Q: What does r2SCAN give for a (100)-oriented tetragonal lead(II) tellurite surface (O termination above O and Pb<sub>2</sub>Te<sub>2</sub>, from the bulk band edges)?
A: The IP is 5.83 eV.

Task: estimate the HSE06 result for the (111) surface of SrPdO3 (C2221) (ending in SrO2 over Pd, from the bulk band edges).
Answer: IP 6.32 eV

Task: estimate the HSE06 result for the (010) surface of Sr2Al6O11 (Pnnm) (ending in 2 Al over O, from the bulk band edges).
Answer: IP 7.42 eV

Q: What does r2SCAN give for the (001) surface plane of BaDy2PdO5 (P4/mbm) (outermost layer a half-occupied layer of O, subsurface BaPd, from the bulk band edges) (remark: 4f levels left out)?
A: The IP is 5.66 eV.

Q: What does HSE06 give for a (100)-oriented β-tin(II) tetraborate surface (a half layer of SnO termination above B, from the bulk band edges)?
A: The IP is 6.03 eV.

Task: estimate the r2SCAN result for a (105)-oriented Zn<sub>3</sub>Ba<sub>2</sub>As<sub>2</sub>O<sub>2</sub> surface (I4/mmm, tetragonal) (a half layer of O termination above Zn, from the bulk band edges).
Answer: IP 3.58 eV

Task: estimate the HSE06 result for a (111)-oriented half-Heusler RuVSb surface (Sb termination above Ru, from the bulk band edges).
Answer: IP 4.95 eV

Q: What does r2SCAN give for the (001) face of KInP<sub>2</sub>O<sub>7</sub> (potassium indium pyrophosphate) (P2<sub>1</sub>/c, monoclinic) (a half layer of O termination above O, from the bulk band edges)?
A: The IP is 7.72 eV.

Q: What does HSE06 give for a (100)-oriented Ga<sub>2</sub>Sr<sub>2</sub>S<sub>5</sub> surface (Pbca, orthorhombic) (a half layer of Sr<sub>2</sub>S<sub>2</sub> termination above Ga, S, S, Ga, S, Sr<sub>2</sub>S<sub>2</sub>, S, Ga, S, S, Ga, Sr<sub>2</sub>S<sub>2</sub> and Ga, from the bulk band edges)?
A: The IP is 5.27 eV.

Task: estimate the r2SCAN result for a (100)-oriented half-Heusler NiTbSb surface (a half layer of Ni termination above TbSb, from the bulk band edges) (remark: 4f levels left out).
Answer: IP 3.76 eV

Task: estimate the HSE06 result for a (10-10)-oriented Sc<sub>7</sub>CoCl<sub>12</sub> surface (R-3, rhombohedral) (Cl termination above Cl, a half layer of Sc<sub>2</sub>Cl<sub>2</sub>, ScCl, Cl, ScCl and CoSc, from the bulk band edges).
Answer: IP 4.25 eV

Task: estimate the HSE06 result for a (11-20)-oriented IrCoCa<sub>3</sub>O<sub>6</sub> surface (R-3c, rhombohedral) (2 Ca termination above 2 O, from the bulk band edges).
Answer: IP 3.87 eV

Task: estimate the HSE06 result for a (0001)-oriented r-boron monosulfide surface (S termination above B, from the bulk band edges).
Answer: IP 5.64 eV

Q: What does r2SCAN give for a (21-1)-oriented Na<sub>2</sub>CuV<sub>2</sub>O<sub>4</sub>F<sub>6</sub>·2H<sub>2</sub>O surface (P2<sub>1</sub>/c, monoclinic) (O<sub>2</sub>F<sub>2</sub> termination above OFH, from the bulk band edges)?
A: The IP is 6.71 eV.

Q: What does HSE06 give for a (11-20)-oriented LiNbO3-type nickel titanium oxide surface (O termination above O and O, from the bulk band edges)?
A: The IP is 7.35 eV.

Q: What does HSE06 give for a (10-14)-oriented V<sub>2</sub>Ta<sub>2</sub>BaO<sub>11</sub> surface (R-3m, rhombohedral) (a half layer of Ta<sub>2</sub>O<sub>6</sub> termination above V, from the bulk band edges)?
A: The IP is 9.05 eV.